r2SCAN on HSE06 geometries run on quartz (SiO2) [P3_221], complex of Zr substituting for Si and the O vacancy, charge +1, spin 1/2, about C1 symmetry, nucleus: O with 2 Si at 1.60 to 1.61 Å, 3.83 Å from the atom with the most spin (remark: this charge is never the stable one) finished: quadrupolar coupling constant χ of oxygen-17 = -5.08 MHz, spin-up minus spin-down electron count in the atom's Voronoi cell = 0.004 electrons
r2SCAN on HSE06 geometries run on monoclinic HfO2 [P21/c], interstitial O, charge +1, spin 1/2, about C1 symmetry, nucleus: O with 1 O at 1.38 Å and 3 Hf at 2.17 to 2.77 Å, part of the defect and with the most spin (remark: the sign means little, as η is near 1) finished: quadrupolar coupling constant χ of oxygen-17 = 13.8 MHz
r2SCAN on HSE06 geometries run on α-Al2O3 [R-3c], C on Al's site next to interstitial H, charge +1, spin 1/2, about C1 symmetry, nucleus: O with 1 C at 1.39 Å and 3 Al at 1.95 to 2.22 Å, 1.39 Å from the atom with the most spin (remark: this charge is never the stable one) finished: quadrupolar coupling constant χ of oxygen-17 = -9.00 MHz, spin-up minus spin-down electron count in the atom's Voronoi cell = 0.066 electrons
r2SCAN on HSE06 geometries run on InGaZnO4 [P2/m], complex of F substituting for O and N substituting for O, Ga and Zn ordered in rows, charge +1, spin 1/2, on the O site with 2 Ga and 2 Zn at a mean 2.03 Å and the O site with 3 In and 1 Zn at a mean 2.12 Å, about Cs symmetry, nucleus: O with 2 Ga at 1.88 to 2.21 Å and 2 Zn at 1.96 to 1.98 Å, 2.79 Å from the atom with the most spin, mean of 2 alike finished: quadrupolar coupling constant χ of oxygen-17 = 2.79 MHz, spin-up minus spin-down electron count in the atom's Voronoi cell = 0.034 electrons
r2SCAN on HSE06 geometries run on wurtzite ZnO, O self-interstitial, charge +1, spin 1/2, about C1 symmetry, nucleus: O with 4 Zn at 1.93 to 1.98 Å, 2.86 Å from the atom with the most spin finished: quadrupolar coupling constant χ of oxygen-17 = -0.83 MHz, spin-up minus spin-down electron count in the atom's Voronoi cell = 0.028 electrons